Calculated properties

4H-silicon carbide, boron-beryllium pair (BSi–BeSi), 4H polytype, charge 0, spin 1/2, on the hexagonal site of Si and the hexagonal site of Si, about C1 symmetry, nucleus: Be with 3 C at 1.77 to 1.82 Å, part of the defect, 1.82 Å from the atom with the most spin
functional: DD-PBE0 on HSE06 geometries
remark: the cell is far too small for this state
isotropic ⁹Be hyperfine coupling a: 1.16 MHz
axial ⁹Be hyperfine coupling b (A∥ = a + 2b): -0.59 MHz
quadrupole coupling eQVzz/h of ⁹Be: 2.09 MHz
net spin on the atom (in its Voronoi cell): 0.016 electrons

h-BN [P63/mmc], Al on B's site next to Be on B's site, at the measured lattice, charge +1, spin 1, about C1 symmetry, nucleus: Be with 3 N at 1.55 to 1.58 Å, part of the defect, 1.58 Å from the atom with the most spin
functional: r2SCAN on HSE06 geometries
isotropic ⁹Be hyperfine coupling a: 4.58 MHz
axial ⁹Be hyperfine coupling b (A∥ = a + 2b): -0.69 MHz
quadrupole coupling eQVzz/h of ⁹Be: 2.10 MHz
net spin on the atom (in its Voronoi cell): -0.002 electrons

monoclinic gallium(III) oxide, aluminum-beryllium pair (AlGa–BeGa), charge +1, spin 1, on the Ga site with 4 O at a mean 1.84 Å and the Ga site with 6 O at a mean 2.00 Å, about C1 symmetry, nucleus: Be with 4 O at 1.59 to 1.80 Å, part of the defect, 1.8 Å from the atom with the most spin
functional: PBEsol on HSE06 geometries
isotropic ⁹Be hyperfine coupling a: 2.45 MHz
axial ⁹Be hyperfine coupling b (A∥ = a + 2b): 0.41 MHz
quadrupole coupling eQVzz/h of ⁹Be: -0.77 MHz
net spin on the atom (in its Voronoi cell): -0.012 electrons

cubic diamond (carbon), arsenic-beryllium pair (AsC–BeC), charge 0, spin 1/2, about C3v symmetry, nucleus: Be with 3 C at 1.62 Å and 1 As at 1.89 Å, part of the defect, 1.89 Å from the atom with the most spin
functional: DD-PBE0 on HSE06 geometries
isotropic ⁹Be hyperfine coupling a: -53.0 MHz
axial ⁹Be hyperfine coupling b (A∥ = a + 2b): -1.45 MHz
quadrupole coupling eQVzz/h of ⁹Be: 2.17 MHz
net spin on the atom (in its Voronoi cell): 0.128 electrons